Calculated properties

## Pd5Ag4Zn (P4/mmm), (110) surface, 6.0 Å film
PBEsol results
surface energy: 1.53 J/m2

## CaZrP(100) surface (P4/nmm, no. 129), t_film = 18.5 Å
LDA results
remark: doubtful: it includes the strain energy of another functional's geometry
surface energy: 1.42 J/m2

## BaYCo4P4(101) surface (P4/mmm, no. 123), t_film = 10.6 Å
HISS results
remark: doubtful: it includes the strain energy of another functional's geometry
surface energy: 1.17 J/m2

## MoRuIrO6(11-20) surface (P3m1, no. 156), t_film = 6.9 Å
PBEsol results
remark: doubtful
surface energy: 1.45 J/m2

## Hf4CuZn (P4/mmm), (110) surface, 8.9 Å film
TM results
remark: doubtful: it includes the strain energy of another functional's geometry
surface energy: 2.30 J/m2

## KNi2Sb2P2(100) surface (Immm, no. 71), t_film = 9.4 Å
PBEsol results
surface energy: 0.88 J/m2

## Mg2CdZnO4(11-20) surface (P3m1, no. 156), t_film = 6.7 Å
PBEsol results
surface energy: 1.06 J/m2

## NiTa2O6(001) surface (P4_2/mnm, no. 136), t_film = 9.0 Å
HSE06 results
surface energy: 2.24 J/m2

## CaYS2(110) surface (P4/mmm, no. 123), t_film = 11.0 Å
r²SCAN results
surface energy: 0.62 J/m2

## In2AlN3 (P-3m1), (10-10) surface, 8.2 Å film
r²SCAN results
surface energy: 2.22 J/m2

## Hf3Au2CuAl3(10-10) surface (P-62m, no. 189), t_film = 11.6 Å
HISS results
remark: doubtful: it includes the strain energy of another functional's geometry
surface energy: 2.17 J/m2

## Rb2AgCl7 (C2/m), (100) surface, 10.0 Å film
HISS results
remark: doubtful: it includes the strain energy of another functional's geometry
surface energy: 0.13 J/m2

## In5GaAs2Sb4(100) surface (C2, no. 5), t_film = 20.1 Å
BEEF-vdW results
remark: doubtful: it includes the strain energy of another functional's geometry
surface energy: 0.39 J/m2

## CaLaNiCu (Amm2), (010) surface, 7.9 Å film
PBEsol results
surface energy: 1.01 J/m2

## ordered BaSe0.5Te0.5(001) surface (Pmmn, no. 59), t_film = 9.6 Å
HSE06 results
surface energy: 0.51 J/m2

## Pb4O2SBr2(010) surface (C2/m, no. 12), t_film = 8.1 Å
HISS results
remark: doubtful: it includes the strain energy of another functional's geometry
surface energy: 0.30 J/m2